Calculations on Ta substituting for Nb in Zr5NbCN5 (space group P4/mmm) (1 in 4) with BEEF-vdW yield a substitution energy of 0.29 eV.

With MACE-MPA-0+D3(BJ) (machine-learned potential), we obtain for Co substituting for Ga in AgZn2GaSe4 (space group Pm) (1 in 4) a substitution energy of 1.46 eV.

With DFT (r2SCAN), we obtain for a Pb substitutional on Sn in GeHf2O8Sn (space group Cmm2) (sublattice concentration 1/4) a substitution energy of 2.88 eV.

Calculations on a Zn substitutional on Ge in GaGeIr2Sr2 (space group P4mm) (sublattice concentration 1/4) with DFT-PBEsol yield a substitution energy of 1.17 eV.

With r2SCAN+D3(BJ), we obtain for a vanadium substitutional on Pd in Pd2Ti (space group I4/mmm) (sublattice concentration 1/18) (remark: doubtful: it includes the strain energy of another functional's geometry) a substitution energy of 1.03 eV.

With PET-OMat-S (machine-learned potential), we obtain for a C substitutional on B in B6Co21Mn2 (space group Fm-3m) (sublattice concentration 1/6) a substitution energy of 1.10 eV.

Calculations on a Bi substitutional on Ti (site 2 of 2) in La4O12Ti3 (space group R-3) (sublattice concentration 1/6) with r2SCAN+D3(BJ) yield a substitution energy of 8.63 eV.

With DFT (r2SCAN), we obtain for a Pt substitutional on Ru in Ga3Mg3Ru2 (space group P-62m) (sublattice concentration 1/6) a substitution energy of -0.88 eV.

Calculations on a Cl substitutional on Se (site 2 of 4) in Pt3Se8Ta (space group P-3m1) (sublattice concentration 1/24) with rVV10 yield a substitution energy of 0.02 eV.

Calculations on a Mn substitutional on Co in Co3CrTa2 (space group R-3m) (sublattice concentration 1/12) with SevenNet-l3i5 (machine-learned potential) yield a substitution energy of -0.08 eV.

Calculations on a Ni substitutional on Pt (site 2 of 3) in Ca2Ge3MgPt4 (space group C222) (sublattice concentration 1/12) with DFT-PBEsol yield a substitution energy of 0.40 eV.

Calculations on a K substitutional on Mo in MoP (space group P3m1) (sublattice concentration 1/18) with DFT (r2SCAN) yield a substitution energy of 5.32 eV.

Calculations on a Mn substitutional on Cr (site 1 of 2) in CaCrF5 (space group C2/m) (sublattice concentration 1/4) with WC (remark: doubtful: it includes the strain energy of another functional's geometry) yield a substitution energy of 0.88 eV.

With revTPSS, we obtain for Bi substituting for Mg in BaMgH4 (space group Cmcm) (1 in 8) (remark: doubtful: it includes the strain energy of another functional's geometry) a substitution energy of 4.23 eV.

With PET-OMAD-S (machine-learned potential), we obtain for P substituting for Se (site 1 of 4) in TaSe2 (space group P-6m2) (1 in 24) (remark: doubtful: it includes the strain energy of another functional's geometry) a substitution energy of 1.34 eV.

With DFT (LDA), we obtain for a Bi substitutional on Sn (next to 6 S) in S2SnTe2Zr (space group P3m1) (sublattice concentration 1/8) (remark: doubtful: it includes the strain energy of another functional's geometry) a substitution energy of 0.53 eV.

Calculations on a Pd substitutional on In in InP (sublattice concentration 1/16) with DFT (r2SCAN) yield a substitution energy of 1.99 eV.

With DFT (r2SCAN), we obtain for Te substituting for Ni in NiO (space group R-3m) (1 in 14) a substitution energy of 6.16 eV.

Calculations on a Be substitutional on Sn in columbite-type O2Sn (sublattice concentration 1/8) with AM05 (remark: doubtful: it includes the strain energy of another functional's geometry) yield a substitution energy of 3.83 eV.

Calculations on a Mn substitutional on Ge in Ge2In2O7 (space group Fd-3m) (sublattice concentration 1/8) with BEEF-vdW (remark: doubtful: it includes the strain energy of another functional's geometry) yield a substitution energy of -0.30 eV.

Calculations on Pb substituting for In in In2MnZr2S6 (space group C2/m) (1 in 6) with hybrid DFT (HSE06) (remark: not the ground state) yield a substitution energy of 0.82 eV.

Calculations on Cl substituting for S (site 2 of 6) in NbW3S6Te2 (space group P3m1) (1 in 18) with r2SCAN+SOC (remark: doubtful: it includes the strain energy of another functional's geometry) yield a substitution energy of 0.63 eV.

Calculations on a Sb substitutional on As (next to 4 Ga) in As8Ga5In3 (space group Fmm2) (sublattice concentration 1/16) with DFT (r2SCAN) yield a substitution energy of 0.53 eV.

Calculations on In substituting for Hf (site 1 of 3) in Hf3SnO8 (space group P2) (1 in 6) with DFT-PBEsol yield a substitution energy of 7.92 eV.

Calculations on a Te substitutional on Se (site 2 of 2) in GaP3Se4Y8 (space group R-3m) (sublattice concentration 1/8) with r2SCAN+D3(BJ)-ATM (remark: doubtful: it includes the strain energy of another functional's geometry) yield a substitution energy of 1.16 eV.

Calculations on Nb substituting for Ti (site 1 of 3) in Ti5RuFe4 (space group P4/mmm) (1 in 20) with hybrid DFT (HSE06) yield a substitution energy of 1.03 eV.

With SCAN+rVV10, we obtain for a Ge substitutional on Ga in Ga2Hf6Ru (space group P-62m) (sublattice concentration 1/6) (remark: doubtful: it includes the strain energy of another functional's geometry) a substitution energy of -0.61 eV.

With DFT (r2SCAN), we obtain for a Zn substitutional on Cu in CuHf4P (space group P4/mcc) (sublattice concentration 1/4) a substitution energy of -0.17 eV.

With hybrid DFT (HSE06), we obtain for Ni substituting for Pd in PdAuAgIn (space group I-4m2) (1 in 8) a substitution energy of 1.24 eV.

Calculations on a Na substitutional on Se in 2H β-GaSe (sublattice concentration 1/16) with rMS-RPBEl (remark: doubtful: it includes the strain energy of another functional's geometry) yield a substitution energy of 1.90 eV.

With PET-MAD-S 1.6 (machine-learned potential), we obtain for a Si substitutional on Ga (next to 4 Cu, 9 Ga and 1 Sc) in Cu5Ga7Sc (space group Cm) (sublattice concentration 1/14) a substitution energy of 0.47 eV.

Calculations on Sn substituting for Zn (site 2 of 2) in 4H-ZnS (space group P63mc) (1 in 16) with hybrid DFT (HSE06) yield a substitution energy of 2.78 eV.